r2SCAN gives rock-salt lead monoselenide (space group Fm-3m) a density of 8.059 g/cm³, an average nearest-neighbor distance ⟨d_NN⟩ of 3.089 Å, a unit cell dimension a of 6.179 Å and a ⟨d⟩ from the Se site to its 6 NNs of 3.089 Å. In experiments on it, the density is 8.1 g/cm³ (clausthalite, cubic, single crystal) and a = 6.14 Å (cubic).

PBEsol gives Cs2AgInBr3Cl3 (space group Cmmm) a density of 4.482 g/cm³, an average nearest-neighbor distance ⟨d_NN⟩ of 2.793 Å, a unit cell dimension a of 10.68 Å, a unit-cell parameter b of 10.91 Å and a unit cell dimension c of 10.62 Å.

PBEsol predicts that Pb2WReO6 (space group Fm-3m) has a density of 11.58 g/cm³, an average nearest-neighbor distance ⟨d_NN⟩ of 2.143 Å, a unit cell dimension a of 7.963 Å and a ⟨d⟩ from the Pb site to its 12 NNs of 2.816 Å.

r2SCAN predicts that KZnCO3F (space group P-6m2) has a density of 3.495 g/cm³, an average nearest-neighbor distance ⟨d_NN⟩ of 1.682 Å, a unit cell dimension a of 4.976 Å, a unit cell dimension c of 4.066 Å and a ⟨d⟩ from the Zn site to its 2 NNs of 2.033 Å.

PBE predicts that Y2Sc2BN5 (space group I4/mmm) has a density of 4.627 g/cm³, an average nearest-neighbor distance ⟨d_NN⟩ of 1.939 Å, a unit cell dimension a of 3.431 Å, a unit cell dimension c of 21.25 Å and a ⟨d⟩ from the B site to its 2 NNs of 1.489 Å.

PBEsol gives CoNi3Si8 (space group Pm-3m) (-0.8% (110) biaxial strain) a density of 5.020 g/cm³, an average nearest-neighbor distance ⟨d_NN⟩ of 2.298 Å, a shortest center-to-vertex distance in the Co coordination polyhedron of 2.289 Å, a longest Co bond length in the first coordination shell of 2.300 Å and a lattice strain perpendicular to the (110) planes of 0.577 %.

PBEsol gives BaPbTi2O6 (space group Amm2) a density of 7.122 g/cm³, an average nearest-neighbor distance ⟨d_NN⟩ of 2.031 Å, a unit cell dimension a of 7.845 Å, a unit-cell parameter b of 5.620 Å, a unit cell dimension c of 5.672 Å and a ⟨d⟩ from the Ti site to its 6 NNs of 1.992 Å.

r2SCAN gives cubic inverse perovskite Ca3SiO a density of 2.616 g/cm³, an average nearest-neighbor distance ⟨d_NN⟩ of 2.549 Å, a unit cell dimension a of 4.707 Å and a ⟨d⟩ from the Si site to its 12 NNs of 3.329 Å.